gas-phase EI fragmentation pathway RuH(CO) + e⁻ → [RuH]⁺ + CO + 2e⁻ by CCSD(T)//ωB97X-D3(BJ) (remark: not checked against measurements; a large triples correction; a ground state's spin is unsure) -> E_th (thermochemical, 0 K) 10.32 eV
the reaction Al(EtCp)Cl* → AlCl* + (EtCp)* on Al-terminated RuAl(100) by RPBE//rev-vdW-DF2 (remark: this method puts whole depositions too far uphill) -> ΔE of reaction with adsorbates at infinite separation 0.11 eV
clean Mo(110) surface, reaction Mo(NtBu)2(NMe2)2 → Mo(NtBu)2(NMe2)* + NMe2* (Mo(NtBu)2(NMe2)2 = bis(tert-butylimido)bis(dimethylamido)molybdenum) at a full inhibitor layer of bis(dimethylamino)dimethylsilane (bound by SiMe2(NMe2)2 → SiC6H17N2* + ½ H2; 2.0 per nm²), A = 1.54 nm², P = 10 Pa by transition-state theory on r2SCAN+rVV10 (remark: not checked against measurements; a higher saddle may lie on the way; a product has no bond to the surface, and might desorb; an unconfirmed saddle; the inhibitors move aside, over an unknown barrier; with estimated vibrations) -> log10 of net reaction events per site per second at 150 °C, disregarding competing reactions -38.2, log10 of net reaction events per site per second at 250 °C, disregarding competing reactions -32.4, log10 of net reaction events per site per second at 350 °C, disregarding competing reactions -28.3
ligand-exchange equilibrium [B(OH)₄]⁻ + C₂H₄O₂ ⇌ [B(C₂H₃O₂)(OH)₃]⁻ + H₂O in water, ligand, in any protonation state: acetate by PBE0-D3(BJ)/SMD//B3LYP-D4 with 12 explicit outer waters (remark: not checked against measurements, and ωB97M-V/SMD's mean absolute error on binding constants is 1.8 log units) -> common logarithm of the reaction equilibrium constant at 25 °C 0.7
a-HfO₂ sandwiched between two Ru(0001) electrodes by LAK (remark: one small model of the interface) -> electrons gained by the electrode per interface area (QTAIM/Bader) -0.34 per nm²
rutile O₂Ti, titanium-site gallium by DD-RSH-CAM (remark: this method missed its lab check on levels) -> emission FWHM at room temperature for electron capture in charge state 0 0.78 eV
gaseous HfCl2(OtBu), name: (tert-butoxo)dichlorohafnium by PBE0-D3(BJ)//ωB97X-D3(BJ) (remark: not checked against measurements) -> vertical ionisation energy (VIE) 7.24 eV, adiabatic IP 6.90 eV, VEA 0.79 eV, EA_ad 0.81 eV, vertical detachment energy (VDE) of the anion 0.93 eV
glassy Ga₂O₃, Ga atom (neighbours O at 1.83, 1.85 and 1.94 Å; nearest metal Ga at 3.06 Å; 1.91 Å from the defect) with the most spin in its sphere at an O vacancy (charge +1; the missing O was bonded to 3 Ga; nearest metals Ga at 1.9 Å, Ga at 2.2 Å, Ga at 2.6 Å, Ga at 2.7 Å and Ga at 2.9 Å) by r²SCAN (remark: not checked against measurements; a learned potential made the glass; this method's Ga and In couplings were 30 to 70% too small in two measured radicals; the isotropic part lacks core polarization; this form is never the stable one in HSE06) -> A_iso(⁶⁹Ga) 2946 MHz, ⁶⁹Ga principal hyperfine coupling (smallest in magnitude) 2876 MHz, intermediate-magnitude principal component of the gallium-69 hyperfine interaction 2877 MHz, largest-magnitude principal value of the ⁶⁹Ga hyperfine tensor 3084 MHz
α-quartz SiO2 (P3221), interstitial O, charge 0, C1 symmetry by HSE06 at r2SCAN's lattice -> bond length r(O–O) in the defect center 1.441 Å
cleavage of the In–O bond of the indium silicate cluster model In(OH)₂(H₂O)-OSi(OH)₃ by OH⁻ in water, hydrolytic pathway, 1 M etchant, 3 added explicit waters by LC-ωPBE-D3(BJ)/SMD//B3LYP-D4 (remark: this method missed its lab check; includes the metal's uptake of water; the metal may hold too few waters; forms with a further bridge, which can be much lower, were left out) -> G(reactant complex) − G(separated reactants) at 25 °C -49.0 kJ mol⁻¹, ΔG_TS relative to the free reactants for In–O bond scission at 25 °C -28.7 kJ mol⁻¹, Gibbs free energy of the product complex relative to the separated reactants at 25 °C -34.5 kJ mol⁻¹
tellurobismuthite (Bi₂Te₃), bismuth-site aluminum, each chemical potential set to the energy per atom of the pure element by r2SCAN+rVV10 with HSE06 band edges (remark: not checked against measurements) -> ΔH_f (E_F = E_VBM + E_g/2) -0.16 eV, most stable charge state with the Fermi level at midgap 0.00 e
InGaZnO₄ in a low-density amorphous state at 4.75 g/cm³, O atom (bonded to 2 In and 1 Ga at 1.84 to 2.20 Å), quenched, defect-free, sample ID 7 by r2SCAN with semicore states (remark: such values missed their lab check; a learned potential made the glass) -> ¹⁷O quadrupole coupling C_Q (eQV_zz/h) 4.88 MHz
loss of one H atom from adsorbed NH₃ to the Ru(0001) surface, leaving NH₂* and H*, at a NH precoverage of 5.9 per nm², slab area 1.02 × 10⁻¹⁴ cm² per cell by RPBE//rev-vdW-DF2 (remark: any barrier to entering the layer is left out) -> E_TS relative to the gas-phase reactant 0.96 eV
aqueous-phase [Zn(NO₃)₂(H₂O)₄], octahedral, singlet, ligand bound by 2 O; ligand, in any protonation state: nitrate by B3LYP-D4/C-PCM with 12 explicit outer waters -> average Zn–O(ligand) bond length 2.223 Å, average Zn–OH₂ bond length 2.095 Å, number of hydrogen bonds donated to outer-sphere water molecules 6, number of H-bonds accepted by the solute from the outer waters 8
Sn single atom + V_S(top) + V_S(bottom), nearest pair, in free-standing 1T-ZrS₂ monolayer by RPBE on r2SCAN+rVV10 geometries (remark: the same calculation in r2SCAN+rVV10 missed its lab check; may not be converged; the empty opening is metastable) -> transition-state energy for penetration relative to the free atom -1.29 eV, transition-state energy for passing through the sheet, relative to an adatom on the pristine sheet 0.80 eV
gaseous MgS⁺, doublet, cation of: magnesium monosulfide by ωB97X-D3(BJ) -> net atomic charge of magnesium in the Hirshfeld scheme 1.09 e, net atomic charge of sulfur in the Hirshfeld scheme -0.10 e, Hirshfeld spin population on the Mg atom 0.05, Hirshfeld spin population on the S atom 0.95
a Ga dangling bond (backed by three N) near the interface of SiO2 on the polar faces of Al0.25Ga0.75N, 0.6 Å into the Al0.25Ga0.75N from interface 1, the metal face, (0001), of Al0.25Ga0.75N against SiO2, total charge 0, reaction: Ga• + HCl → Ga-Cl + H by r2SCAN+rVV10 (remark: one path at one site in one model; the released atom ends up bonded, not free; an end point may not be fully relaxed; may include a change elsewhere in the stack; more than one step, with one saddle converged; not checked against measurements) -> energy of the transition state with respect to the neutral dangling bond plus free HCl 0.37 eV
O⁺ fragment ion production via e⁻ + GeO(OH) → Ge(OH) + O⁺ + 2e⁻ in the gas phase by B2GP-PLYP-D3(BJ)//ωB97X-D3(BJ) (remark: not checked against measurements) -> E_th (thermochemical, 0 K) 17.58 eV
perovskite BaTiO3 with 2 Hf for Ti in 8 formula units, one quasi-random cell, stress-free, space group Cm, pseudocubic axes a ≤ b ≤ c by r2SCAN+rVV10 (remark: this method missed its lab check; the cell is polar, so this may be a frozen ferroelectric's response) -> soft phonon frequency for polarization along a 207 1/cm, wavenumber of the soft transverse optical phonon polarised along b 207 1/cm, soft-mode frequency (E ∥ c) 166 1/cm, ratio of the soft-mode dielectric strength to the ionic permittivity along a 0.33, relative contribution of the soft mode to the lattice dielectric constant along b 0.33, soft-mode share of the c-axis lattice permittivity 0.31
2H-WSe₂ (P63/mmc) substitutionally doped with tantalum to 5.0×10²⁰ cm⁻³ (3.12% of the tungsten sites), bulk layered host at its undoped r2SCAN+rVV10 lattice constants, regularly spaced neutral dopants, without spin-orbit effects by LAK on r2SCAN+rVV10 geometries (remark: not checked against measurements) -> doped-to-undoped band velocity ratio at the Fermi surface, corrected for supercell band folding 0.97, spectral weight retained by the unfolded band at E_F 79 %, Ta band character at E_F 5.9 %, projected weight of the undoped band on the atom to be replaced, at the Fermi surface 2.3 %
short-circuited metal-ferroelectric-metal capacitor of P4mm BaTiO₃(001) with IrO₂-terminated SrIrO₃(001) as the metal, t_FE = 17 cation layers, BaO-terminated, cubic perovskite SrIrO₃ strained to the FE lattice, sharp interfaces, single domain by RPBE on r2SCAN+rVV10 geometries (remark: the same calculation in HSE06 missed its lab check; a band edge is near the Fermi level in r2SCAN+rVV10, so carriers may spill into the film) -> electron barrier height for polarization directed away from the interface 0.74 eV, electron Schottky barrier height with polarization pointing toward the interface 0.01 eV, Φ_p (P pointing away from the interface) 1.14 eV, p-type SBH (polarization into the interface) 1.87 eV
aqueous-phase [FeF₂(OH)(H₂O)₃], distorted octahedral, sextet by ωB97M-V/SMD//B3LYP-D4 with no outer waters -> energy of the highest occupied molecular orbital -10.513 eV, LUMO energy level (E_LUMO, potentially a diffuse state) -0.364 eV, gas-to-solution transfer energy (continuum solvent model) -229.4 kJ mol⁻¹, electric dipole moment 16.85 D
gas-phase dissociative electron attachment e⁻ + InMeF(dmp) → InF(dmp) + CH3⁻, dmp: 3-dimethylaminopropyl by r2SCAN-D4//ωB97X-D3(BJ) (remark: not checked against measurements) -> E_th (thermochemical, 0 K) 2.58 eV
the gas-phase ion-pair formation e⁻ + B(AsH3) → B⁻ + AsH3⁺ + e⁻ by PBE0-D3(BJ)//ωB97X-D3(BJ) (remark: not checked against measurements) -> E_th (thermochemical, 0 K) 9.70 eV